DFT results

r²SCAN+rVV10 predicts that Co2Al2S5 (P2/c) has a net spin moment of 0.00 μB/atom.

r²SCAN+U predicts that monoclinic Mg3O5V2 (C2/m) has a net spin moment of 0.00 μB/atom.

r2SCAN gives monoclinic NSe4SrV3 (Pm) (remark: the magnetic order is undecided) a net spin moment of 0.00 μB/atom.

r2SCAN predicts that triclinic Ag4CaO3 (P-1) has a net spin moment of 0.00 μB/atom.

r²SCAN+U gives Fe8Ti3O16 (Cc) (remark: the magnetic order is undecided) a net spin moment of 0.00 μB/atom.

r2SCAN predicts that orthorhombic BCo4Ni (Cmcm) (remark: the magnetic order is undecided) has a net spin moment of 1.28 μB/atom.

r2SCAN gives monoclinic Cr3SiTe3 (Cm) a net spin moment of 0.45 μB/atom.

r²SCAN+rVV10 predicts that W6Fe7 (R-3m) has a net spin moment of 0.00 μB/atom.

r²SCAN+rVV10 predicts that monoclinic O4SnTi (P21/c) has a net spin moment of 0.00 μB/atom.

r2SCAN predicts that α-nickel(II) sulfide (P63/mmc) has a net spin moment of 0.00 μB/atom.

r²SCAN+rVV10 gives monoclinic ordered ZnTe0.6Se0.4 (C2) a net spin moment of 0.00 μB/atom.

r²SCAN+rVV10 gives La2HfO4 (Pbam) a net spin moment of 0.00 μB/atom.

r2SCAN predicts that YNiRuIrPdZn (P21/c) has a net spin moment of 0.00 μB/atom.

r2SCAN predicts that monoclinic K3LiO4Si (P21/c) has a net spin moment of 0.00 μB/atom.

r2SCAN gives monoclinic CuSi2W (Cm) a net spin moment of 0.00 μB/atom.

r2SCAN predicts that hexagonal ruthenium(III) iodide (RuI3) (P-62m) has a net spin moment of 0.00 μB/atom.